Computed values

NbVB4 (Immm) by DFT-r2SCAN → first-neighbor distance r(B–B) 1.76 Å, minimum Nb–B interatomic distance 2.37 Å, minimum V–B interatomic distance 2.37 Å